{"compound": "ordered ZnTe0.25Se0.75", "space_group": "P-43m", "method": "ensemble Monte Carlo (on r²SCAN's valleys corrected by HSE06)", "fall of the electrons' velocity between the field of its maximum and twice that field [%]": 29, "maximum drift velocity of electrons [10⁷ cm/s]": 1.66, "field at which electrons reach 90% of their maximum velocity [kV/cm]": 21, "electron mobility along the field by Monte Carlo [cm²/(V s)]": 880, "field at the electrons' peak velocity [kV/cm]": 29, "mean energy of electrons at 100 kV/cm [eV]": 1.103}